First-principles data

- Cl-terminated Si(001)-2×1 (except at the reaction site), reaction BCl3(g) → BCl2* + Cl* (dissociative adsorption) at the two atoms of one dimer (bare Si and bare Si), periodic cell with a 2.36 nm² cross section: r2SCAN+rVV10 (remark: this method missed its lab check on barriers; a barrierless path may exist) activation barrier (from the adsorbed state) 0.12 eV, transition-state energy (relative to the separated reactants) -0.20 eV, reverse barrier 2.08 eV, overall barrier (largest rise from any state to a later one) 0.12 eV
- β-Si3N4(0001) with mixed OH/NH termination (6.0 and 6.0 groups per nm², respectively), reaction O-H* + HfCl4 → O-HfCl3* + HCl, lateral cell area: 1.50 nm²: rev-vdW-DF2//r2SCAN+rVV10 (remark: r2SCAN+rVV10 missed its lab check on barriers; a lower path may exist; includes a surface proton's move; the slab has a lower form) activation barrier (from the adsorbed state) 1.55 eV
- α-quartz SiO2(0001) with 9.7 geminal silanols per nm², reaction O-H* + HfCl4 → O-HfCl3* + HCl (first ligand exchange), 1.44 nm² slab cell: r2SCAN+rVV10 (remark: this method missed its lab check on barriers; a higher saddle may lie on the way) activation barrier (from the adsorbed state) 0.77 eV, transition-state energy (relative to the separated reactants) -0.43 eV, reverse barrier (from the adsorbed products) 0.33 eV, overall barrier (largest rise from any state to a later one, desorption included) 0.88 eV
- otherwise H-covered Si(001)-2×1, reaction Si3H8(g) → SiH(SiH3)2* + H* (dissociative adsorption) at the two atoms of one dimer (bare Ge and bare Ge), 2.36 nm² cell: rev-vdW-DF2//r2SCAN+rVV10 (remark: r2SCAN+rVV10 missed its lab check on barriers) activation barrier (from the adsorbed state) 0.51 eV, transition-state energy (relative to the separated reactants) 0.00 eV, reverse barrier 1.81 eV, overall barrier (largest rise from any state to a later one) 0.51 eV
- model native oxide of Mo: a-MoO3, 4.1 OH nm⁻², reaction C3H9OSi* + H2 → C3H10OSi + H* at a full inhibitor layer of (dimethylamino)trimethylsilane (bound by SiMe3(NMe2) + H* → SiC3H9* + C2H7N; 2.7 per nm²), lateral cell area: 1.46 nm²: r2SCAN+rVV10 (remark: this method missed its lab check on layers' densities and losses; a higher saddle may lie on the way; one patch of a glass that a learned potential made) activation barrier (from the adsorbed state) 1.32 eV, transition-state energy (relative to the separated reactants) 1.31 eV
- hydroxyl-covered α-Al2O3(0001) surface bearing 15.3 bridging OH groups nm⁻², reaction O-H* + W(NtBu)2(NMe2)2 → O-W(NtBu)2(NMe2)* + HNMe2 (first ligand exchange), 1.37 nm² slab cell: r2SCAN+rVV10 (remark: this method missed its lab check on barriers; a lower path may exist) activation barrier (from the adsorbed state) 0.75 eV, transition-state energy (relative to the separated reactants) -0.25 eV
- hydroxylated monoclinic HfO2(-111) surface with terminal and bridging OH densities of 2.3 and 2.3 nm⁻², respectively, reaction O-Hf(NMe2)3* → O-Hf(NMe2)(NMeCH2)* + HNMe2 (hydrogen transfer between ligands; following O-H* + Hf(NMe2)4 → O-Hf(NMe2)3* + HNMe2; the grafted Hf is bonded to two O of the surface), 1.31 nm² slab cell: RPBE//r2SCAN+rVV10 (remark: not checked against measurements) activation barrier 1.56 eV, reverse barrier (from the adsorbed products) 0.54 eV, overall barrier (largest rise from any state to a later one, desorption included) 1.56 eV
- otherwise H-terminated 4H-SiC(000-1) with bilayer steps, reaction SiCl2(g) → SiCl2* (addition to dangling bonds; one Si atom bonds to the bare site) at a bare Si atom at a step's edge, adjacent Si-H group, surface supercell of 2.62 nm²: r2SCAN+rVV10 (remark: this method missed its lab check on barriers; no saddle was found) activation barrier (from the start of the path) 0.00 eV
- bare TiN(100), reaction AcOH → OAc* + H* (by O-H scission, with the H going to the surface's N; AcOH = acetic acid), 1.16 nm² cell: optB88-vdW//r2SCAN+rVV10 (remark: r2SCAN+rVV10 missed its lab check on barriers; its electronic state is in doubt; the saddle may be that of another motion) activation barrier (from the adsorbed state) 0.04 eV, transition-state energy (relative to the separated reactants) -1.08 eV, largest barrier from a minimum on the path itself 0.51 eV